We ran r²SCAN on Mn5Ge2P (Cmcm) and found that its mean atomic volume is 13.4 Å³/atom.
When PuOF2 (P63/mmc) is calculated with the learned potential PET-OMATPES, at its own relaxed structure and not DFT's, the volume V after geometry optimisation with a machine-learned force field is 11.81 Å³/atom, the formation energy from a machine learning potential at its own optimized geometries is -3.834 eV/atom and the machine-learned force field energy above the hull of competing phases at MLFF-optimised geometries is -58 meV/atom.
When LaYZn2Si2 (I-4m2) (spin polarization neglected) is calculated with r²SCAN, the D_calc is 5.47 g/cm3, the cohesion energy is 4.06 eV/atom and the density of states at the Fermi level is 0.509 per eV per atom.
When BeF2 (I-43m) is calculated with r²SCAN, the modulus of elasticity in shear is 14 GPa and the elastic modulus is 27 GPa.
In the lab, BS (R-3m) shows an optical gap of 3.1 eV (rhombohedral (r-BS), powder, absorption onset at 400 nm, p-type, UV-vis absorption). When rhombohedral BS is calculated with HSE, the computed bandgap is 3.26 eV.
As measured, PbS (Fm-3m) has a formation enthalpy of -100.4 kJ/mol (298 K). When PbS (P21/m) is calculated with r²SCAN, the formation energy per atom is -0.54 eV/atom.
We ran r²SCAN on cubic K2LiAlF6 (Fm-3m) and found that its high-frequency dielectric constant ε∞ (r2SCAN) is 2.01.
We ran r²SCAN on Mg2Ta7H11 (C2) and found that its D_calc is 11.62 g/cm3, its cohesion energy is 4.43 eV/atom and its density of states at the Fermi level is 0.171 per eV per atom.